{"compound": "Cs2KRhCl6", "space_group": "Fm-3m", "method": "r2SCAN+rVV10", "volume per atom [Å3/atom]": 29.2}
{"compound": "K2Li2Be3F10", "space_group": "Fdd2", "method": "r²SCAN", "high-frequency dielectric constant ε_∞": 1.82}
{"compound": "KAl2As2", "space_group": "R-3m", "method": "r2SCAN+rVV10", "volume per atom [Å3/atom]": 25.5}
{"compound": "CoScTe", "space_group": "F-43m", "method": "r2SCAN+rVV10", "volume per atom [Å3/atom]": 18.0}
{"compound": "LiSr(CO3)F", "space_group": "P-6", "method": "r²SCAN", "remark": "without LO-TO splitting", "highest-frequency Γ mode without LO–TO splitting [1/cm]": 1453}
{"compound": "LuCuS2", "space_group": "Pnma", "method": "r2SCAN, averaged at 300 K", "average hole effective mass [m_0]": 1.14}
{"compound": "Na3AuTe", "space_group": "P4/nmm", "method": "r2SCAN+rVV10", "volume per atom [Å3/atom]": 27.2}
{"compound": "Li3Mg2TaO6", "space_group": "C2/c", "system": "without spin polarization", "method": "r²SCAN", "ρ [g/cc]": 5.19, "atomisation energy per atom [eV atom⁻¹]": 5.55}
{"compound": "NbSe2Cl2", "space_group": "C2/m", "method": "r2SCAN+D4", "calculated energy band gap [eV]": 0.96}
{"compound": "LaLuMg2", "space_group": "Fm-3m", "method": "isotropic Eliashberg theory in PBEsol", "isotropic Eliashberg T_c [K]": 0.2}
{"compound": "Co2VSn", "space_group": "Fm-3m", "method": "phonons alone in PBEsol, with the spins held in order, at 300 K", "electron-phonon resistivity ρ_e-ph at T = 300 K [μΩ·cm]": 115.19, "phonon-limited electron mean free path at 300 K [nm]": 1.4}
{"compound": "ZnC2", "space_group": "P-6m2", "method": "r2SCAN+rVV10, for the best-conducting or the mean polarisation", "lowest plasmon energy for the most conductive or the average polarisation [eV]": 8.08}
{"compound": "ThPtCd", "space_group": "Pnma", "method": "r²SCAN", "current spin polarisation (positive for majority spin) [%]": 0.0, "ħω_p (minimum over directions) [eV]": 2.48, "largest principal plasma frequency [eV]": 4.43, "electron mean free path–resistivity product λρ_0 [10⁻¹⁶ Ω m²]": 19.2, "ρ_0λ along the optimal transport axis [10⁻¹⁶ Ω m²]": 12.6, "resistivity × electron MFP, worst axis [10⁻¹⁶ Ω m²]": 32.2}
{"compound": "LaHgI3Br2", "space_group": "Pm", "method": "r2SCAN+rVV10", "remark": "or more", "largest principal effective mass of holes [m_0]": 50}
{"compound": "NaPt3AlGe", "space_group": "Imm2", "method": "r²SCAN", "net magnetization [μB/atom]": 0.00}
{"compound": "ThVN3", "space_group": "R3c", "method": "a fit to the RPA's screening (on r2SCAN's bands)", "range-separation parameter [Å⁻¹]": 1.49}